Rh₂Ru₄TiTa (P4/mmm)
functional: DFT (PBEsol)
elastic constant C33: 387.3 GPa
elastic constant C44: 194.8 GPa
Poisson's ratio (Hill average): 0.294
longitudinal speed of sound in a polycrystal: 6.149 km/s
transverse speed of sound in a polycrystal: 3.324 km/s
elastic Debye temperature: 458.0 K

HgCu₂SiS₄ (Pc), +1.5% [001]/[010] shear strain
functional: DFT (PBEsol)
energy relative to the unstrained cell: 0.366 meV/atom
shear stress: 0.415 GPa

CrRbKH₅ (Pmmm)
functional: optPBE-vdW
remark: not the ground state
highest zone-centre vibration of the computed cell: 1484 cm⁻¹
largest spin moment on one atom: 2.882 μB

Zr3W3Ge2Si (P-62m)
functional: DFT-LDA
remark: doubtful: it includes the strain energy of another functional's geometry
formation energy: -0.51 eV/atom

AlInAsSb (Pmm2), (100)-plane biaxial strain: -2.4%
functional: r2SCAN meta-GGA
volume: 27.8 Å³/atom

InMnP (P4/nmm), on the lattice of MgMnP
functional: MACE-MPA-0 (machine-learned potential)
remark: without LO-TO splitting
highest zone-center phonon: 372 cm-1

Mg₆Ni₃RhCo₂ (Immm)
functional: SevenNet-l3i5 (machine-learned potential)
formation energy: -0.11 eV/atom

CoNi3In4 (Im-3m)
functional: HSE06 hybrid DFT
lowest optical phonon at the zone centre (negative if imaginary): 75.00 cm⁻¹